First-principles data

ordered SnSe₀.₈Te₀.₂ [No. 139] by PBEsol → stiffness matrix element C44 14.35 GPa, Poisson's ratio (Voigt–Reuss–Hill average) 0.276, longitudinal acoustic velocity (polycrystalline average) 3.795 km/s, speed of sound (shear waves, polycrystal) 2.110 km/s, Debye temperature Θ_D from the average sound velocity 232.3 K
LiCuS [No. 187] by LDA → stiffness matrix element C44 1.22 GPa, Poisson's ratio (Voigt–Reuss–Hill average) 0.420
SrCuGe₂Si [No. 107] by SevenNet-0 (machine-learned potential) → stiffness matrix element C44 18.65 GPa, Poisson's ratio (Voigt–Reuss–Hill average) 0.386, longitudinal acoustic velocity (polycrystalline average) 3.985 km/s, speed of sound (shear waves, polycrystal) 1.717 km/s, Debye temperature Θ_D from the average sound velocity 214.2 K
Pt₃Cu₂ [No. 166] by MEAM (force field) → stiffness matrix element C44 44.35 GPa, Poisson's ratio (Voigt–Reuss–Hill average) 0.379, longitudinal acoustic velocity (polycrystalline average) 4.111 km/s, speed of sound (shear waves, polycrystal) 1.815 km/s, Debye temperature Θ_D from the average sound velocity 252.6 K
MnFe₂Ru [No. 139] by MACE-MPA-0 (machine-learned potential) → stiffness matrix element C44 130.1 GPa, Poisson's ratio (Voigt–Reuss–Hill average) 0.220, longitudinal acoustic velocity (polycrystalline average) 5.473 km/s, speed of sound (shear waves, polycrystal) 3.280 km/s, Debye temperature Θ_D from the average sound velocity 473.8 K
RbMgSbCl6 [P312] by PET-OMAD-S (machine-learned potential) → stiffness matrix element C44 6.36 GPa, Poisson's ratio (Voigt–Reuss–Hill average) 0.338, longitudinal acoustic velocity (polycrystalline average) 2.946 km/s, speed of sound (shear waves, polycrystal) 1.459 km/s, Debye temperature Θ_D from the average sound velocity 155.0 K
YScTe [P4/nmm] by PBEsol → stiffness matrix element C44 42.58 GPa, unscreened plasma energy averaged over polarisation directions 3.206 eV, free-carrier plasma energy in the ab plane 3.435 eV, free-carrier plasma energy in the c direction 2.689 eV, orientation-averaged ρλ product 15.90 10⁻¹⁶ Ω m², ρλ perpendicular to the c-axis 14.46 10⁻¹⁶ Ω m²
WTiRh₆ [No. 187] by MACE-MPA-0 (machine-learned potential) → stiffness matrix element C44 86.63 GPa, Poisson's ratio (Voigt–Reuss–Hill average) 0.315, longitudinal acoustic velocity (polycrystalline average) 6.038 km/s, speed of sound (shear waves, polycrystal) 3.136 km/s, Debye temperature Θ_D from the average sound velocity 430.2 K
La2Cr2O3Se2 [I4/mmm] by PET-OMat-S (machine-learned potential) (remark: not the ground state) → stiffness matrix element C44 4.79 GPa, Poisson's ratio (Voigt–Reuss–Hill average) 0.363
GaBiTe2 [R-3m] by PBEsol → stiffness matrix element C44 48.43 GPa, Poisson's ratio (Voigt–Reuss–Hill average) 0.202, longitudinal acoustic velocity (polycrystalline average) 3.251 km/s, speed of sound (shear waves, polycrystal) 1.986 km/s, Debye temperature Θ_D from the average sound velocity 211.1 K
LiPd₂Ni₉ [No. 164] by PET-OMat-S (machine-learned potential) → stiffness matrix element C44 65.21 GPa, Poisson's ratio (Voigt–Reuss–Hill average) 0.298, longitudinal acoustic velocity (polycrystalline average) 5.561 km/s, speed of sound (shear waves, polycrystal) 2.982 km/s, Debye temperature Θ_D from the average sound velocity 437.6 K
V₂MoCu [No. 129] by MACE-MPA-0 (machine-learned potential) → stiffness matrix element C44 32.19 GPa, Poisson's ratio (Voigt–Reuss–Hill average) 0.379, longitudinal acoustic velocity (polycrystalline average) 5.874 km/s, speed of sound (shear waves, polycrystal) 2.595 km/s, Debye temperature Θ_D from the average sound velocity 363.2 K
Nb₄AuC₂S [No. 187] by MACE-MPA-0 (machine-learned potential) → stiffness matrix element C44 78.95 GPa, Poisson's ratio (Voigt–Reuss–Hill average) 0.303, longitudinal acoustic velocity (polycrystalline average) 5.434 km/s, speed of sound (shear waves, polycrystal) 2.887 km/s, Debye temperature Θ_D from the average sound velocity 392.7 K
SrFe₂PAs [No. 107] by PET-OMAD-S (machine-learned potential) → stiffness matrix element C44 52.35 GPa, Poisson's ratio (Voigt–Reuss–Hill average) 0.251, longitudinal acoustic velocity (polycrystalline average) 4.857 km/s, speed of sound (shear waves, polycrystal) 2.799 km/s, Debye temperature Θ_D from the average sound velocity 363.1 K
LaAlCO [P63mc] by PET-MAD-S 1.6 (machine-learned potential) → stiffness matrix element C44 92.33 GPa, Poisson's ratio (Voigt–Reuss–Hill average) 0.285, longitudinal acoustic velocity (polycrystalline average) 6.496 km/s, speed of sound (shear waves, polycrystal) 3.564 km/s, Debye temperature Θ_D from the average sound velocity 476.2 K
MgAgP [No. 129] by PET-MAD-S 1.6 (machine-learned potential) → stiffness matrix element C44 37.05 GPa, Poisson's ratio (Voigt–Reuss–Hill average) 0.314, longitudinal acoustic velocity (polycrystalline average) 5.052 km/s, speed of sound (shear waves, polycrystal) 2.631 km/s, Debye temperature Θ_D from the average sound velocity 336.8 K
W₄Ag [No. 87] by PBEsol → stiffness matrix element C44 117.7 GPa, unscreened plasma energy averaged over polarisation directions 4.703 eV, free-carrier plasma energy in the ab plane 4.370 eV, free-carrier plasma energy in the c direction 5.306 eV, orientation-averaged ρλ product 10.06 10⁻¹⁶ Ω m², ρλ perpendicular to the c-axis 11.70 10⁻¹⁶ Ω m²
MgBeZnSe₃ [No. 156] by MACE-MPA-0 (machine-learned potential) → stiffness matrix element C44 19.64 GPa, Poisson's ratio (Voigt–Reuss–Hill average) 0.312, longitudinal acoustic velocity (polycrystalline average) 4.766 km/s, speed of sound (shear waves, polycrystal) 2.493 km/s, Debye temperature Θ_D from the average sound velocity 293.2 K
Mg2CdZnSe4 [P-4m2] by PET-OMat-S+D3(BJ) (machine-learned potential) → stiffness matrix element C44 23.16 GPa, Poisson's ratio (Voigt–Reuss–Hill average) 0.354, longitudinal acoustic velocity (polycrystalline average) 4.136 km/s, speed of sound (shear waves, polycrystal) 1.966 km/s, Debye temperature Θ_D from the average sound velocity 223.1 K
Ti₄AuAsN₂ [No. 187] by MACE-MPA-0 (machine-learned potential) → stiffness matrix element C44 68.78 GPa, Poisson's ratio (Voigt–Reuss–Hill average) 0.314, longitudinal acoustic velocity (polycrystalline average) 5.866 km/s, speed of sound (shear waves, polycrystal) 3.057 km/s, Debye temperature Θ_D from the average sound velocity 429.9 K
HfTi2C2N [P3m1] by PET-OMat-S (machine-learned potential) → stiffness matrix element C44 174.3 GPa, Poisson's ratio (Voigt–Reuss–Hill average) 0.221, longitudinal acoustic velocity (polycrystalline average) 7.686 km/s, speed of sound (shear waves, polycrystal) 4.600 km/s, Debye temperature Θ_D from the average sound velocity 685.5 K
NaRhTe₂ [No. 164] by PBEsol → stiffness matrix element C44 20.29 GPa, Poisson's ratio (Voigt–Reuss–Hill average) 0.278, longitudinal acoustic velocity (polycrystalline average) 3.526 km/s, speed of sound (shear waves, polycrystal) 1.954 km/s, Debye temperature Θ_D from the average sound velocity 222.3 K
BaLaNi₂Sb₂ [No. 164] by SevenNet-l3i5 (machine-learned potential) → stiffness matrix element C44 21.97 GPa, Poisson's ratio (Voigt–Reuss–Hill average) 0.344, longitudinal acoustic velocity (polycrystalline average) 3.651 km/s, speed of sound (shear waves, polycrystal) 1.782 km/s, Debye temperature Θ_D from the average sound velocity 201.7 K
La₂AsSe [No. 123] by PET-OMAD-S (machine-learned potential) → stiffness matrix element C44 5.99 GPa, Poisson's ratio (Voigt–Reuss–Hill average) 0.377, longitudinal acoustic velocity (polycrystalline average) 3.958 km/s, speed of sound (shear waves, polycrystal) 1.762 km/s, Debye temperature Θ_D from the average sound velocity 194.4 K
Mg₃CdZn₂O₆ [No. 156] by SevenNet-l3i5 (machine-learned potential) → stiffness matrix element C44 32.34 GPa, Poisson's ratio (Voigt–Reuss–Hill average) 0.358, longitudinal acoustic velocity (polycrystalline average) 6.076 km/s, speed of sound (shear waves, polycrystal) 2.858 km/s, Debye temperature Θ_D from the average sound velocity 406.8 K
AgIr₂Cu [No. 123] by PET-OMat-S (machine-learned potential) → stiffness matrix element C44 69.27 GPa, Poisson's ratio (Voigt–Reuss–Hill average) 0.370, longitudinal acoustic velocity (polycrystalline average) 4.086 km/s, speed of sound (shear waves, polycrystal) 1.855 km/s, Debye temperature Θ_D from the average sound velocity 254.4 K
Cd₂MgS₂Te [No. 156] by PET-OMAD-S (machine-learned potential) → stiffness matrix element C44 12.63 GPa, Poisson's ratio (Voigt–Reuss–Hill average) 0.363, longitudinal acoustic velocity (polycrystalline average) 3.909 km/s, speed of sound (shear waves, polycrystal) 1.811 km/s, Debye temperature Θ_D from the average sound velocity 202.4 K
ordered BaAl₂Si₁.₅Sn₀.₅ [No. 115] by PET-MAD-S 1.6 (machine-learned potential) → stiffness matrix element C44 34.50 GPa, Poisson's ratio (Voigt–Reuss–Hill average) 0.313
NiAuAg₂ [No. 160] by EAM (force field) → stiffness matrix element C44 30.23 GPa, Poisson's ratio (Voigt–Reuss–Hill average) 0.367, longitudinal acoustic velocity (polycrystalline average) 3.684 km/s, speed of sound (shear waves, polycrystal) 1.690 km/s, Debye temperature Θ_D from the average sound velocity 226.1 K
PRhF₆ [No. 148] by PBEsol → stiffness matrix element C44 18.08 GPa, largest local magnetic moment (spin contribution) 1.802 Bohr magnetons, Poisson's ratio (Voigt–Reuss–Hill average) 0.273, longitudinal acoustic velocity (polycrystalline average) 3.040 km/s, speed of sound (shear waves, polycrystal) 1.698 km/s, Debye temperature Θ_D from the average sound velocity 241.8 K
MgPbSnS3 [P3m1] by PET-OMat-S (machine-learned potential) → stiffness matrix element C44 40.07 GPa, Poisson's ratio (Voigt–Reuss–Hill average) 0.287, longitudinal acoustic velocity (polycrystalline average) 4.250 km/s, speed of sound (shear waves, polycrystal) 2.321 km/s, Debye temperature Θ_D from the average sound velocity 270.1 K
BSiAsN4 [R3] by MACE-MPA-0 (machine-learned potential) → stiffness matrix element C44 13.70 GPa, Poisson's ratio (Voigt–Reuss–Hill average) 0.354